Mg3Bi2Te [C2/m]; r2SCAN+rVV10; mass per unit volume 6.37 g/cm³; decomposition energy (negative if stable) 150 meV per atom; energy of cohesion 2.54 eV per atom; Fermi-level density of states 0.24 per eV per atom
MnPd6Tl [I4mm]; r2SCAN meta-GGA; mass per unit volume 11.85 g/cm³; decomposition energy (negative if stable) 13 meV per atom; energy of cohesion 4.03 eV per atom; Fermi-level density of states 0.67 per eV per atom
V2Cu [P21/m]; r2SCAN meta-GGA; mass per unit volume 7.16 g/cm³; decomposition energy (negative if stable) 18 meV per atom; energy of cohesion 4.40 eV per atom; Fermi-level density of states 0.64 per eV per atom
TlNb4O5F [P4/mmm]; r2SCAN meta-GGA; mass per unit volume 7.58 g/cm³; decomposition energy (negative if stable) 21 meV per atom; energy of cohesion 6.23 eV per atom; Fermi-level density of states 0.18 per eV per atom
Ca2HoTaO6 [P21/c]; r2SCAN meta-GGA; mass per unit volume 6.68 g/cm³; decomposition energy (negative if stable) -1 meV per atom
Nb2Cr3Al [R-3m]; r2SCAN meta-GGA; mass per unit volume 7.23 g/cm³; decomposition energy (negative if stable) 142 meV per atom; energy of cohesion 4.52 eV per atom; Fermi-level density of states 0.54 per eV per atom
Sr2MgTeO6 [C2/m]; r2SCAN meta-GGA; mass per unit volume 5.67 g/cm³; decomposition energy (negative if stable) -64 meV per atom; energy of cohesion 5.01 eV per atom
ZnSiSb2 [I-42d]; r2SCAN+rVV10; mass per unit volume 5.16 g/cm³; decomposition energy (negative if stable) 40 meV per atom; energy of cohesion 3.02 eV per atom
MgCd4S5 [I-4]; r2SCAN+rVV10; mass per unit volume 4.31 g/cm³; decomposition energy (negative if stable) 13 meV per atom; energy of cohesion 3.20 eV per atom
BaAg2Sn2 [I4/mmm]; r2SCAN+rVV10; mass per unit volume 7.40 g/cm³; decomposition energy (negative if stable) -9 meV per atom; energy of cohesion 3.55 eV per atom; Fermi-level density of states 0.35 per eV per atom; vs experiment: density 7.47 g/cm³ (ThCr2Si2 type, X-ray density, X-ray diffraction)
W6Ni7 [R-3m]; r2SCAN meta-GGA; mass per unit volume 15.24 g/cm³; decomposition energy (negative if stable) 59 meV per atom; energy of cohesion 6.17 eV per atom; Fermi-level density of states 0.93 per eV per atom
Ti4NiSb2 [I4/mcm]; r2SCAN meta-GGA; mass per unit volume 6.33 g/cm³; decomposition energy (negative if stable) 41 meV per atom; energy of cohesion 4.59 eV per atom; Fermi-level density of states 0.51 per eV per atom
Sn5Se6 [C2/m]; optB86b-vdW; mass per unit volume 5.86 g/cm³; decomposition energy (negative if stable) 18 meV per atom; Fermi-level density of states 0.40 per eV per atom
BeCN2 [I-4m2]; r2SCAN meta-GGA; mass per unit volume 2.15 g/cm³; decomposition energy (negative if stable) 57 meV per atom; energy of cohesion 5.78 eV per atom
Nb2B [I4/m]; r2SCAN meta-GGA; mass per unit volume 7.94 g/cm³; decomposition energy (negative if stable) 68 meV per atom; energy of cohesion 6.85 eV per atom; Fermi-level density of states 0.57 per eV per atom
Ni7Ge4 [Imm2]; r2SCAN meta-GGA; mass per unit volume 8.80 g/cm³; decomposition energy (negative if stable) 26 meV per atom; energy of cohesion 4.61 eV per atom; Fermi-level density of states 0.52 per eV per atom
Li2BaI4 [I-42d]; r2SCAN meta-GGA; mass per unit volume 4.03 g/cm³; decomposition energy (negative if stable) 32 meV per atom; energy of cohesion 3.12 eV per atom
dicalcium uranate [C2/c]; r2SCAN meta-GGA; mass per unit volume 5.43 g/cm³; decomposition energy (negative if stable) 33 meV per atom; energy of cohesion 6.39 eV per atom; vs experiment: Ca2UO5 (P21/c): density 5.55 g/cm³ (294.65 K)
TiRh3 [Pm-3m]; r2SCAN meta-GGA; mass per unit volume 10.61 g/cm³; decomposition energy (negative if stable) -58 meV per atom; energy of cohesion 5.90 eV per atom; Fermi-level density of states 0.83 per eV per atom; vs experiment: density 10.51 g/cm³
TlAg2GaSe4 [I-4]; r2SCAN+rVV10; mass per unit volume 6.30 g/cm³; decomposition energy (negative if stable) 27 meV per atom; energy of cohesion 3.18 eV per atom
Cd2InBi5 [Cm]; r2SCAN+rVV10; mass per unit volume 9.72 g/cm³; decomposition energy (negative if stable) 105 meV per atom; energy of cohesion 2.16 eV per atom; Fermi-level density of states 0.40 per eV per atom
CaLaFeMoO6 [Pc]; r2SCAN+U; mass per unit volume 5.82 g/cm³; decomposition energy (negative if stable) 17 meV per atom
Ca2VO3 [P-3m1]; r2SCAN meta-GGA; mass per unit volume 4.07 g/cm³; decomposition energy (negative if stable) 34 meV per atom; energy of cohesion 5.76 eV per atom
Tb4TeS3 [P63/mmc]; r2SCAN+rVV10; mass per unit volume 7.82 g/cm³; decomposition energy (negative if stable) 0 meV per atom; Fermi-level density of states 0.32 per eV per atom
Cu3Au-type Pd3Sn; r2SCAN meta-GGA; mass per unit volume 11.35 g/cm³; decomposition energy (negative if stable) -41 meV per atom; energy of cohesion 4.39 eV per atom; Fermi-level density of states 0.21 per eV per atom
Ti4In2CO [P-3m1]; r2SCAN meta-GGA; mass per unit volume 6.35 g/cm³; decomposition energy (negative if stable) 56 meV per atom; energy of cohesion 5.36 eV per atom; Fermi-level density of states 0.44 per eV per atom
Hg2ZnSe2S [Cmc21]; r2SCAN+rVV10; mass per unit volume 7.16 g/cm³; decomposition energy (negative if stable) 57 meV per atom; energy of cohesion 2.38 eV per atom
LiHf3N4 [I4/mmm]; r2SCAN meta-GGA; mass per unit volume 11.17 g/cm³; decomposition energy (negative if stable) 13 meV per atom; energy of cohesion 6.79 eV per atom; Fermi-level density of states 0.13 per eV per atom
BaPd2Sn [Pmmn]; r2SCAN meta-GGA; mass per unit volume 7.45 g/cm³; decomposition energy (negative if stable) -41 meV per atom; Fermi-level density of states 0.63 per eV per atom
Na2MgTe2 [Ibam]; r2SCAN+rVV10; mass per unit volume 3.53 g/cm³; decomposition energy (negative if stable) 15 meV per atom; energy of cohesion 2.89 eV per atom
V3Ga2N [P4132]; r2SCAN meta-GGA; mass per unit volume 7.22 g/cm³; decomposition energy (negative if stable) 5 meV per atom; energy of cohesion 4.77 eV per atom; Fermi-level density of states 0.45 per eV per atom; vs experiment: density 7.01 g/cm³ (cubic, calculated from X-ray cell)
monoclinic gallium sesquioxide; r2SCAN meta-GGA; mass per unit volume 5.93 g/cm³; decomposition energy (negative if stable) -335 meV per atom; energy of cohesion 4.93 eV per atom; vs experiment: density 5.88 g/cm³ (β, X-ray density), cohesive energy 4.9031 eV per atom (β, monoclinic, 0 K)